NbSi7C8 [Cm] was studied in r²SCAN, where its mean distance from the Nb site to its 4 nearest neighbours equals 2.060 Å.

HfNbO4 [P2_1/m] was studied in PBEsol, where its mean distance from the Nb site to its 4 nearest neighbours equals 2.060 Å.

Within PBEsol, Al3Nb3N8 [Pm] is found to have a mean distance from the Nb site to its 4 nearest neighbours of 1.950 Å.